Simulation summary

Task: estimate the r2SCAN meta-GGA result for VRu2Be (space group P4/mmm).
Answer: mean Bader charge (V) 1.18 e, mean Bader charge (Ru) -1.33 e and mean Bader charge (Be) 1.47 e

Q: What does r²SCAN+rVV10 give for the Mössbauer signal from 119Sn nuclei in C16H18Cl2O2Sn (space group P-1)?
A: The isomer shift against CaSnO3 or SnO2 (Sn) is 1.59 mm/s, the quadrupole splitting (Sn) is 3.40 mm/s, the field gradient Vzz (Sn) is -40.5 ×10²¹ V/m² and the field gradient's asymmetry (Sn) is 0.27.

Q: What does r2SCAN meta-GGA give for Mo2V2C3 (space group C2/m)?
A: The interband ε2 (3 eV) is 18 and the interband ε2 (5 eV) is 12.

Q: What does r2SCAN meta-GGA give for AlCo2Ca2C (space group Immm)?
A: The states at the Fermi level per eV per atom of its element (Ca 3d) is 0.18, the states at the Fermi level per eV per atom of its element (Co 3d) is 0.69, the states at the Fermi level per eV per atom of its element (Al 3p) is 0.50 and the states at the Fermi level per eV per atom of its element (C 2p) is 0.27.

Q: What does r2SCAN meta-GGA give for GaCu2Mg3Ca2 (space group Cm)?
A: The nearest neighbours (Cu–Ga) is 2.48 Å, the nearest neighbours (Mg–Cu) is 2.60 Å and the nearest neighbours (Ca–Cu) is 2.77 Å.

Task: estimate the r²SCAN+U result for CrCuO2 (space group C2/m).
Answer: shear modulus 61.2 GPa, Young's modulus 164 GPa, Poisson ratio 0.34, density 5.62 g/cm³, hydrostatic bulk modulus 160 GPa and universal anisotropy index 2.1
In the lab, CrCuO2 (delafossite, R-3m) shows a bulk modulus of 156 GPa (powder, 298 K, 3rd-order Birch-Murnaghan fit, high-pressure XRD).

Task: estimate the r²SCAN+rVV10 shifted to the HSE06 gap result for C12H9NO4 (space group P-1).
Answer: refractive index at long wavelengths 1.79, electronic permittivity 3.19, refractive index at 589 nm 1.84, birefringence at long wavelengths 0.377, birefringence at 589 nm 0.436 and Abbe number 19

Task: estimate the r2SCAN meta-GGA result for Rb3H6B (space group Cmc21).
Answer: formation energy -0.35 eV/atom